Computed values

[DFT (PBEsol)] Hg2PbSnS4 [Cmmm] (remark: doubtful: the cell and its end members may not have kept one structure): enthalpy of mixing ΔH_mix from the Cmmm end members Pb₃SnS₄ and Hg₃SnS₄ = 24.90 meV/atom